Within r²SCAN-L, a vanadium-for-lanthanum substitution in rhombohedral LaNiO₃ (1-in-8 replacement) is found to have a spin polarisation near the Fermi level of 35.22 %.
Within r2SCAN, a neutral helium interstitial (Heᵢ) in BaMn₂Sn₂ in #139 (supercell size: 25 atoms, reference: pure elements) is found to have a defect formation energy of 1.41 eV.
SeTeZr in #12 was studied in rev-vdW-DF2, where its volume equals 27.9 Å³ per atom.
Rh₂Sn₂Sr in #129 was studied in PBEsol, where its density of states within about 0.2 eV of the Fermi level equals 0.540 states/eV per atom, its shear modulus (Hill average) equals 29.33 GPa, its Young's modulus (Hill average) equals 80.33 GPa, its elastic constant C11 equals 136.8 GPa, its elastic constant C12 equals 75.36 GPa and its elastic constant C13 equals 90.73 GPa.
Within PBEsol0, a neutral hydrogen interstitial (Hᵢ) in GeO₄Ti in #8 (36 atoms/cell) is found to have a computed widest gap near the Fermi level of 3.838 eV, a computed gap between filled and empty levels of 1.081 eV, a net spin moment of the cell of 1 μB and a largest spin moment on one atom of 0.388 μB.
A carbon-for-nitrogen substitution (C_N) (site 1 of 2) in Al₅AsN₄ in #8 (1-in-12 replacement) was studied in TM, where its density of states within about 0.4 eV of the Fermi level equals 0.048 states/eV per atom.
Within DD-r²SCANH, a chlorine-for-fluorine substitution (Cl_F) in CrF₄Sr in #140 (1-in-16 replacement) is found to have a computed widest gap near the Fermi level of 6.660 eV, a computed gap between filled and empty levels of 6.660 eV, a net spin moment of the cell of 16 μB and a largest spin moment on one atom of 3.367 μB.
Cs₂H₆LiMn in #147 was studied in HSE06, where its computed gap between filled and empty levels equals 2.812 eV and its largest spin moment on one atom equals 2.145 μB.
A neutral Ir vacancy (site 2 of 3) in La4Ir3Cu in Pmm2 (32-atom cell) was studied in r²SCAN+D3(BJ)-ATM, where its density of states within about 0.4 eV of the Fermi level equals 0.617 states/eV per atom.
Within PBEsol, RbScFeCl6 in P312 is found to have a computed widest gap near the Fermi level of 1.362 eV and a computed gap between filled and empty levels of 0.058 eV.
SSb₂Se₂ in #8 was studied in r²SCAN+D3(BJ), where its volume equals 26.1 Å³ per atom.
The (11-20) surface of RuRhCoAl in P3m1 (8.2 Å film) was studied in r2SCAN, where its surface energy equals 2.27 J/m².
A neutral Cd vacancy in CdO in Pm-3n (24-atom cell) was studied in TASK, where its reflectance at 589 nm equals 2.782 %, its refractive index at 589 nm equals 1.376, its extinction coefficient at 589 nm equals 0.128, its refractive index at 193 nm equals 1.499 and its extinction coefficient at 193 nm equals 0.270.
Within rVV10, a sheet of Sc2O2ClBr in Pmm2 (2 layers) is found to have a cleavage energy of 0.27 J/m².
Within LDA, a (112̄0)-oriented surface of In₂IrMg₄Pd in #187 (11.5-Å-thick slab) is found to have a work function of 4.05 eV.
A (1 1 0)-oriented surface of Pt₃RhV₂ in #25 (4.4-Å-thick slab) was studied in r2SCAN, where its mean distance to the nearest neighbour equals 2.466 Å, its distance between the film's outermost nuclei equals 2.187 Å and its shortest distance between two atoms equals 2.375 Å.
Within mBEEF, the (010) surface of Ag2Zn2TeO6 in C2/m (4.6 Å film) is found to have a computed smallest direct gap of 1.753 eV.
A (0 1 0)-oriented surface of Al₅CuRh₆ in #65 (6.3-Å-thick slab) was studied in HSE06, where its work function equals 4.79 eV.
Within r2SCAN, a (1 1 0)-oriented surface of zircon-type CrEuO₄ (7.7-Å-thick slab) is found to have a net moment of 1.17 μB per atom.
Ir substituting for Si in β-cristobalite SiO2 in I-42d (1 in 16) was studied in PBEsol (remark: doubtful), where its largest spin moment on one atom equals 1.363 μB.
A (010)-cut slab of BaFeO₅Sr₂ (roughly 12 angstroms thick, using the ordered phase's crystallographic axes) was studied in HSE06 (remark: doubtful), where its work function equals 4.48 eV.
PbBi2Te4 in C2/m was studied in rev-vdW-DF2, where its volume equals 34.8 Å³ per atom.
The (100) surface of SrIrCoSi2 in I-4m2 (8.0 Å film) was studied in r2SCAN, where its surface energy equals 1.57 J/m².
Within PBEsol, Cr5Al in Cmmm (remark: doubtful: the moment doesn't fit the electron count, so bands are partly filled on this k-mesh) is found to have a density of states within about 0.4 eV of the Fermi level of 0.640 states/eV per atom, a spin polarisation near the Fermi level of 11.21 % and a largest spin moment on one atom of 1.533 μB.
Ta substituting for Nb in a sheet of NbAsSe5 (1 in 4) was studied in HSE06 (remark: doubtful: the k-mesh, or the interpolation on it, may be too coarse), where its work function equals 4.88 eV.
A neutral zinc self-interstitial (Znᵢ) in ordered Cd₀.₁₂₅Zn₀.₈₇₅Se₀.₁₂₅Te₀.₈₇₅ in #6 (32 atoms/cell) was studied in r2SCAN, where its largest shift of a host atom equals 0.175 Å.
Within TASK, a (1 0 0)-oriented surface of ordered FrBr₀.₈I₀.₂ in #71 (10.5-Å-thick slab) is found to have an ionization potential of 5.29 eV.
Within HSE12+SOC, a (0001)-oriented surface of Al₄Rh₃ in #166 (13.4-Å-thick slab) is found to have a work function of 4.43 eV.
Within SOGGA, a (110)-cut slab of Co₂SiTi (roughly 8 Å in thickness, outermost Co sites occupied by Ni) (remark: doubtful) is found to have a largest spin moment on one atom of 0.788 μB.
Within PBEsol, In₃Sr₂ in #43 is found to have a density of states within about 0.4 eV of the Fermi level of 0.566 states/eV per atom.
Within PBEsol, a (1 1 1)-oriented surface of Al₂CTi₆ in #225 (4.7-Å-thick slab) is found to have a surface energy of 2.09 J/m².
GeKRbZn in #38 was studied in SevenNet-0+D3(BJ) (machine-learned potential), where its volume equals 31.5 Å³ per atom.